{"formula": "NiSi", "sg": "Pnma, #62", "case": "diffusion of interstitial P, resting state: P_Si + kicked-out Si", "xc": "r2SCAN+rVV10 on rescaled r2SCAN geometries", "remark": "not checked against measurements; the lowest interstitial has a host atom off its site, which may take a high barrier to reach; in the undisturbed crystal it would dissolve less, bind to vacancies much more strongly and perhaps move faster; reaching this path from the most stable site may cost more", "migration barrier for diffusion within the (001) plane (without zero-point energy) [eV]": 1.88, "migration barrier for diffusion within the (001) plane (with zero-point energy from r2SCAN) [eV]": 1.87}
{"formula": "TiAl3", "sg": "I4/mmm, #139", "case": "diffusion of interstitial S", "xc": "RPBE on rescaled r2SCAN geometries", "remark": "not checked against measurements", "migration barrier for diffusion within the (001) plane (without zero-point energy) [eV]": 0.64, "migration barrier for diffusion within the (001) plane (with zero-point energy from r2SCAN) [eV]": 0.60}
{"formula": "WC", "sg": "P-6m2, #187", "case": "diffusion of interstitial B, B kicks out C and takes its lattice site en route", "xc": "PBEsol on rescaled r2SCAN geometries", "remark": "not checked against measurements; a lower path may have been missed", "migration barrier for diffusion within the (001) plane (without zero-point energy) [eV]": 4.35, "migration barrier for diffusion within the (001) plane (with zero-point energy from r2SCAN) [eV]": 4.31}